Calculated properties

| crystal | space group | system | functional | remark | result |
|---|---|---|---|---|---|
| HfZrO4 | Pc | F on O's site next to Si on Hf's site, an ordered alloy | PBE0 | - | (+1/-1) level relative to the valence band maximum 5.41 eV |
| Cs3Pr2PmS6 | C2/m | Pm on Pr's site | HSE | 4f levels left out | (+2/0) level relative to the valence band maximum 0.25 eV; (+2/0) level's depth below the conduction band minimum 2.75 eV |
| HfBa<sub>3</sub>F<sub>10</sub> | Cmcm | substitutional niobium on the hafnium site | r²SCAN with HSE06 band edges | - | (0/-1) level relative to the valence band maximum 7.27 eV; (0/-1) level's depth below the conduction band minimum 1.69 eV |
| Ca<sub>3</sub>AsN | Pnma | calcium vacancy, on the 8d position, fractional coordinates 0.22, 0.02, 0.72 | r²SCAN with HSE06 band edges | further charges may be stable | (-1/-2) level relative to the valence band maximum 0.18 eV; (-1/-2) level's depth below the conduction band minimum 1.52 eV |